First-principles data

Calculations on the (101) surface of Ir8Pt in I4/mmm (3.5 Å film) with MACE-MPA-0 (machine-learned potential) yield a surface formation energy of 2.56 J/m2.
Calculations on the CaNiAgGe (100) surface in P4/nmm (thickness t = 9.8 Å) with PET-OMat-S (machine-learned potential) yield a surface formation energy of 0.68 J/m2.
With PBEsol, we obtain for the V₂Pd₃ (001) surface in Cmcm (thickness t = 4.3 Å) a surface formation energy of 1.92 J/m2.
With HISS, we obtain for the Pd₄Au₃ (010) surface in Immm (thickness t = 7.9 Å) (remark: doubtful: it includes the strain energy of another functional's geometry) a surface formation energy of 1.35 J/m2.
With PBEsol, we obtain for the (100) surface of PtZn3 in I4/mmm (7.6 Å film) a surface formation energy of 1.41 J/m2.
Calculations on the β-TiCu₄ (100) surface (thickness t = 4.5 Å) with PET-MAD-S 1.6 (machine-learned potential) yield a surface formation energy of 1.76 J/m2.
With PBEsol, we obtain for the (11-20) surface of Ba2NiCu in R3m (8.6 Å film) a surface formation energy of 0.59 J/m2.
Calculations on the (112̄0) face of CuCrS₂ (copper chromium disulfide) in R3m (thickness t = 3.5 Å) with SevenNet-l3i5 (machine-learned potential) yield a surface formation energy of 0.38 J/m2.
With HISS, we obtain for the B₅P₂AsSb₂ (010) surface in Imm2 (thickness t = 6.8 Å) (remark: doubtful: it includes the strain energy of another functional's geometry) a surface formation energy of 1.54 J/m2.
Calculations on the (110) face of SrSnO₃ (strontium tin oxide) in Cmcm (thickness t = 6.1 Å) with HSE06 yield a surface formation energy of 1.03 J/m2.
Calculations on the (010) surface of AgAuS2 in C2/m (5.4 Å film) with PBEsol yield a surface formation energy of 1.07 J/m2.
With HSE06, we obtain for the Sr₂BiF₂ (101) surface in I4/mmm (thickness t = 3.9 Å) (remark: doubtful: it includes the strain energy of another functional's geometry) a surface formation energy of 0.54 J/m2.
With rev-vdW-DF2, we obtain for the TaNb₂Al (110) surface in P4/mmm (thickness t = 7.2 Å) (remark: doubtful: it includes the strain energy of another functional's geometry) a surface formation energy of 2.37 J/m2.
With r2SCAN, we obtain for the Ag₆Al (0001) surface in R3̄ (thickness t = 4.7 Å) a surface formation energy of 0.89 J/m2.
With WC, we obtain for the BaScSi (100) surface in P4/nmm (thickness t = 7.2 Å) (remark: doubtful: it includes the strain energy of another functional's geometry) a surface formation energy of 0.95 J/m2.
Calculations on the Sr₆Pt₂Au (112̄0) surface in P3̄1m (thickness t = 7.4 Å) with HSE06 (remark: doubtful: it includes the strain energy of another functional's geometry) yield a surface formation energy of 0.57 J/m2.
With BEEF-vdW, we obtain for the Au₅Cu (010) surface in Amm2 (thickness t = 8.5 Å) (remark: doubtful: it includes the strain energy of another functional's geometry) a surface formation energy of 0.93 J/m2.
With LDA, we obtain for the corundum-type indium sulphide (112̄0) surface (thickness t = 6.6 Å) (remark: doubtful: it includes the strain energy of another functional's geometry) a surface formation energy of 0.60 J/m2.
With r2SCAN, we obtain for the (100) surface of SrTe2 in I4/mcm (6.9 Å film) a surface formation energy of 0.41 J/m2.
With r2SCAN, we obtain for the Co₅Ga₄Al (101) surface in P4/mmm (thickness t = 8.3 Å) (remark: doubtful: the cell isn't fully relaxed) a surface formation energy of 2.11 J/m2.
With PBEsol, we obtain for the (10-10) surface of Ti2NiAl3 in P63/mmc (13.2 Å film) a surface formation energy of 1.87 J/m2.
Calculations on the Sc₃Zn₂Ga (112̄0) surface in P3̄m1 (thickness t = 4.7 Å) with LDA (remark: doubtful: it includes the strain energy of another functional's geometry) yield a surface formation energy of 1.58 J/m2.
Calculations on the (110) surface of Rb2PtH6 in Fm-3m (11.9 Å film) with r2SCAN yield a surface formation energy of 0.22 J/m2.
With r²SCAN+SOC, we obtain for the InAl₄P₃Sb₂ (112̄0) surface in R3m (thickness t = 6.2 Å) (remark: doubtful: it includes the strain energy of another functional's geometry) a surface formation energy of 0.73 J/m2.
With vdW-DF2, we obtain for the (101) surface of Ba3Mg2Zn in P4/mmm (11.7 Å film) (remark: doubtful: it includes the strain energy of another functional's geometry) a surface formation energy of 0.44 J/m2.
Calculations on the (001) surface of Fe2IrRh6 in C2/m (12.9 Å film) with r2SCAN (remark: doubtful: it includes the strain energy of another functional's geometry) yield a surface formation energy of 2.17 J/m2.
With EAM (force field), we obtain for the TaW₅ (100) surface in C2/m (thickness t = 4.8 Å) a surface formation energy of 2.94 J/m2.
Calculations on the (110) surface of NbW3 in Fm-3m (4.5 Å film) with r2SCAN yield a surface formation energy of 3.15 J/m2.
Calculations on the (010) surface of alpha-OsP4 in P21/c (18.7 Å film) with r²SCAN+SOC (remark: doubtful: it includes the strain energy of another functional's geometry) yield a surface formation energy of 1.63 J/m2.
Calculations on the (11-20) surface of RuAgCu2 in P3m1 (6.6 Å film) with PET-OMat-S (machine-learned potential) yield a surface formation energy of 1.43 J/m2.
With r2SCAN, we obtain for the BaZnSi (112̄0) surface in P6₃/mmc (thickness t = 4.3 Å) a surface formation energy of 0.72 J/m2.
With SevenNet-0 (machine-learned potential), we obtain for the (010) surface of Mg2Nb2O7 in C2/m (13.1 Å film) a surface formation energy of 0.66 J/m2.